Simulation summary

At the PBEsol level, InTi in Pmma shows a bulk modulus of 104 GPa.
At the SevenNet-l3i5 (machine-learned potential) level, Ag2GaInSe4 in I-42m shows a bulk modulus of 46 GPa.
According to PET-OMAD-S (machine-learned potential), Cd4SSe2Te in P-4m2 has a bulk modulus of 50 GPa.
According to r2SCAN, AsCsF6K in P3m1 has a bulk modulus of 13 GPa.
At the PET-OMat-S (machine-learned potential) level, CGe3 in Imm2 shows a bulk modulus of 68 GPa.
According to PET-OMAD-S (machine-learned potential), PtTa in P4/mmm has a bulk modulus of 236 GPa.
According to PBEsol, Cu4Te4Ti in I-42m has a bulk modulus of 64 GPa.
According to PBEsol, IrNi2Sr2 in Immm has a bulk modulus of 70 GPa.
According to MACE-MPA-0 (machine-learned potential), BaSrMg4 in F-43m has a bulk modulus of 22 GPa.
At the LDA level, Ba2N4TiZr in P4mm shows a bulk modulus of 119 GPa.
According to PBEsol, NaBGeO4 in I-4 has a bulk modulus of 92 GPa.
At the PBEsol level, PSb3Si2Zn2 in C2 shows a bulk modulus of 64 GPa.
At the r2SCAN level, AgBS2 in I-42d shows a bulk modulus of 99 GPa.
According to PBEsol, InNa3O6Tl2 in C2/m has a bulk modulus of 88 GPa.
At the SevenNet-0 (machine-learned potential) level, Sb2Sc3Te in P-3m1 shows a bulk modulus of 56 GPa.
At the PET-MAD-S 1.6+D3(BJ) (machine-learned potential) level, InO6ScZn3 in R3m shows a bulk modulus of 154 GPa.
At the vdW-DF2 level, CuMg3Rh2 in P4/mmm shows a bulk modulus of 84 GPa.
According to GAM, CdCs2F6Zn in Fm-3m has a bulk modulus of 59 GPa.
According to HSE06, Cu8SiSn in P4/m has a bulk modulus of 124 GPa.
According to PBEsol, Au5SrZn in I-4m2 has a bulk modulus of 113 GPa.
According to PBEsol, AgMo7 in P4/mmm has a bulk modulus of 254 GPa.
According to r2SCAN, NiRuSc2 in Fm-3m has a bulk modulus of 137 GPa.
At the PBEsol level, AlMoTi2 in Fm-3m shows a bulk modulus of 160 GPa.
At the PBEsol level, Au2Cs2Mg2SSe3 in Cm shows a bulk modulus of 22 GPa.
At the PBEsol level, BaCdHP in P6_3mc shows a bulk modulus of 50 GPa.
According to PBEsol, Mn3Sn2Ti6Tl in Cmmm has a bulk modulus of 127 GPa.
At the HSE06 level, HfMn3P2 in I4mm (remark: doubtful) shows a bulk modulus of 109 GPa.
According to MACE-MPA-0+D3(BJ) (machine-learned potential), Rb2ZnSe2 in Ibam has a bulk modulus of 23 GPa.
At the MACE-MPA-0 (machine-learned potential) level, Al5MoNbPt in Pmm2 shows a bulk modulus of 159 GPa.
According to PBEsol, TiMg2 in P6/mmm has a bulk modulus of 59 GPa.
According to r2SCAN, double perovskite Ba2O6ScTa in Fm-3m has a bulk modulus of 164 GPa.
According to LDA, Ca2NiPd in Fm-3m has a bulk modulus of 68 GPa.